Crystal & Space group & System & Method & Remark & A$_{iso}$(²⁹Si) [MHz] & ²⁹Si anisotropic hyperfine parameter b (with A∥ = a + 2b) [MHz] \\
\hline
diamond cubic Si & Fd$\bar{3}$m & Mn$_{i}$–Ga$_{Si}$ pair, charge +1, spin 5/2, about C3v symmetry, nucleus: Si with 4 Si at 2.35 to 2.36 Å, 4.62 Å from the atom with the most spin, mean of 3 alike & HSE06 & the isotropic part lacks core polarization & -1.52 & -0.26 \\
3C-SiC & F-43m & Sc on Si's site, 3C polytype, charge 0, spin 1/2, about C3v symmetry, nucleus: Si with 4 C at 1.87 to 1.88 Å, 1.87 Å from the atom with the most spin, mean of 3 alike & PBEsol on HSE06 geometries & the isotropic part lacks core polarization & 14.2 & 0.71 \\
alpha-quartz SiO$_{2}$ & P3$_{2}$21 & Li$_{i}$–Ga$_{Si}$ pair, charge +1, spin 1/2, about C1 symmetry, nucleus: Si with 4 O at 1.60 to 1.64 Å, 3.8 Å from the atom with the most spin & PBEsol on HSE06 geometries & HSE06, which gave the structure, may spread the hole too far; the isotropic part lacks core polarization & 5.20 & -0.36 \\